the reaction SiCl2CH2CHCH2* → SiClCH2CHCH2* + Cl* on Ni/Si-terminated NiSi(111) was studied in harmonic transition-state theory on RPBE//rev-vdW-DF2 (remark: the surface itself rearranges), where its log10 of the site-normalized backward rate constant in s⁻¹ at unit coverages, 300 °C equals 6.6.

gaseous CFCl2Br (name: bromodichlorofluoromethane) was studied in ωB97X-D3(BJ), where its chlorine–carbon–fluorine angle equals 109 degrees.

A Ga atom (bonded to 4 O; 2.84 Å from the defect) at an O vacancy (charge 0; the missing O was bonded to 1 In and 2 Zn; nearest metals Zn at 1.9 Å, In at 1.9 Å, Zn at 2.3 Å, Ga at 2.8 Å and Ga at 3.0 Å) in amorphous InGaZnO4 was studied in LAK on r2SCAN geometries (remark: such values missed their lab check; a learned potential made the glass), where its ⁷¹Ga QCC (C_Q) equals 17.2 MHz.

cleavage of the AlOF–F bond in gas-phase AlOF2 was studied in ωB97M-V//ωB97X-D3(BJ) (remark: not checked against measurements), where its dissociation energy at 0 K equals 4.97 eV.

The reaction Si-O + NH3 → Si-NH2 + H-O of one molecule with one Si-O bond in SiO2 in the amorphous state (single 1.63 Å bond picked for low TS energy, attacked Si 4-fold coordinated by O, leaving O 2-fold coordinated by Si, bond angle at that O 143°) was studied in rev-vdW-DF2 on r2SCAN+rVV10 geometries (remark: barely checked against measurements; a learned potential made the glass; other bonds change too; probably about 0.2 eV too low, to judge by coupled cluster on molecules; includes the molecule's move from another atom, where it may react more easily), where its activation energy Ea from the lowest-energy pre-reaction state at the bond equals 0.99 eV.

Within r2SCAN with half a core hole, an O atom (neighbours In at 2.07 Å (which has 6 O), In at 2.09 Å (6 O), In at 2.12 Å (5 O)) in amorphous In-Ga-Zn oxide (In:Ga:Zn = 1:2:1) (defect-free, quenched sample 1, 1 eV broadening, energy scale calibrated to ZnO's measured peak) (remark: such values missed their lab check; a learned potential made the glass) is found to have an O K-edge absorption threshold (taken at a cross-section of 0.25 Mb) of 531.47 eV, a spectral centroid Ec of the oxygen K-edge absorption in the range 528 to 548 eV of 538.47 eV, a photon energy of the 1st of 3 absorption maxima at the oxygen K edge of 533.7 eV, an O K-edge absorption peak energy (2nd of 3 peaks) of 537.3 eV and an O K-edge XAS peak energy E_peak (3rd of 3) of 546.9 eV.

An isolated 1.21 nm thick (110) slab of nickel monoaluminide (space group Pm-3m) (6 atomic planes, ordered array of 8.6 Cl adatoms per nm² on the upper surface) was studied in RPBE on rescaled r2SCAN geometries (remark: this method missed its lab check on elements' work functions), where its mean work function φ (upper and lower surfaces) equals 4.64 eV.

Within PBE0-D3(BJ) on r2SCAN+rVV10 geometries, the reaction Si-N + NH3 → Si-NH2 + H-N of one molecule with one Si-N bond in Si2N2O in the amorphous state (attack on the Si of an SiN4 unit at one 1.79 Å bond chosen for a low saddle point, leaving N shared by 3 Si at 93° and 156° to that bond) (remark: barely checked against measurements; a learned potential made the glass; probably about 0.2 eV too low, to judge by coupled cluster on molecules) is found to have a ΔE‡ (relative to the separated gas molecule and glass) of -0.07 eV and an activation energy Ea from the lowest-energy pre-reaction state at the bond of 0.42 eV.

Within r2SCAN on r2SCAN+rVV10 geometries, a surface O atom (bonded to H and Hf, and to Al of the adsorbate; donating an H bond to O; 0.1 Å below the adsorbate-free surface's top heavy atom) beside the adsorbed product of the step O-H* + AlEt3 → O-AlEt2* + C2H6 on amorphous HfO2 with 6.7 OH per nm² (coverage 0.84 per nm²) (remark: one small patch, and a learned potential made the glass; the product may have lower forms) is found to have a Bader charge on O in the ground state of -1.44 e and a Bader charge on core-ionised O, counting the hole's positive charge of -1.06 e.

Within PBE0-D3(BJ) on r2SCAN+rVV10 geometries, the reaction Si-N + H2O → Si-OH + H-N of one molecule with one Si-N bond in amorphous SiOCN network in which 11% of the atoms are hydrogen (simulation cell Si40O40N18C10H14) (minimum over the sampled bonds of this type) (remark: the same calculation in r2SCAN+rVV10 missed its lab check on reaction energies; the glass is a bond-switching model) is found to have a ΔrE relative to the infinitely separated molecule and glass, negative if exoergic of -1.47 eV.

vacancy-compensated Al-doped Pca2₁ HfO2, Al on 6.25% of cation sites and vacancies on 1.56% of O sites (film orientation (111), biaxial strain -1%, alloy model: one Hf30Al2O63 SQS, domain state: single, tensor axes: 1 = long axis, 3 = P direction from the fluorite reference) was studied in r2SCAN+rVV10 (remark: not checked against measurements), where its second-order elastic constant C44 equals 81 GPa, its second-order elastic constant C55 equals 66 GPa and its second-order elastic constant C66 equals 112 GPa.

A F–P defect pair (F_i–P_N) in gallium mononitride (charge -1, atom: P with 4 Ga at 2.15 to 2.25 Å and 1 F at 2.37 Å, part of the defect) was studied in r2SCAN, where its ground-state Bader charge of P equals -0.97 e.